NaLaTi₂O₆ in Imm2, #44 by r2SCAN meta-GGA -> total-energy difference E − E_P4/mmm 10.64 meV/atom